First-principles data

With transition-state theory on rev-vdW-DF2//r2SCAN+rVV10, we obtain for the reaction [C2H3O2]* + Ta(NMe2)5 → NMe2* + [C2H3O2]Ta(NMe2)4* (Ta(NMe2)5 = pentakis(dimethylamido)tantalum) at a full inhibitor layer of acetic acid (bound by AcOH → C2H3O2* + ½ H2; 7.4 per nm²), less one molecule per cell, on clean W(110) (lateral cell area 1.48 nm², under 10 Pa of gas) (remark: not checked against measurements; from a constrained structure, not a true saddle; the final products' energy is unknown; with estimated vibrations) a log10 of the site-normalised net rate (s⁻¹) at 150 °C, parallel reactions not considered of -99.0, a log10 of the site-normalised net rate (s⁻¹) at 250 °C, parallel reactions not considered of -81.3 and a log10 of the site-normalised net rate (s⁻¹) at 350 °C, parallel reactions not considered of -69.2. Calculations on the electron-attachment-induced fragmentation of vapor-phase NbCl4 into NbCl3⁻ and neutral Cl with PBE0-D3(BJ)//ωB97X-D3(BJ) (remark: not checked against measurements) yield a 0 K thermochemical limit for the reaction of 2.01 eV.